DFT results

[HSE06] 4H-SiC (P63mc), Mg on Si's site next to Mg on Si's site, 4H polytype, charge 0, spin 2, on the hexagonal site of Si and the quasi-cubic site of Si, about C1 symmetry (remark: such values missed their lab check; a state with opposed spins is lower; the ground state is unsure; not corrected for spin contamination; values under 150 MHz may be the supercell's): spin-spin dipolar zero-field splitting parameter D = 483 MHz, magnitude of the zero-field splitting parameter E (spin-spin contribution only) = 13 MHz
[PBEsol on HSE06 geometries] corundum (alumina), silicon-on-aluminum substitution neighboring a carbon-on-oxygen substitution, net charge +1, spin quantum number 1, approx. C1 local symmetry (remark: such values missed their lab check; not corrected for spin contamination; values under 150 MHz may be the supercell's): spin-spin dipolar zero-field splitting parameter D = 18550 MHz, magnitude of the zero-field splitting parameter E (spin-spin contribution only) = 137 MHz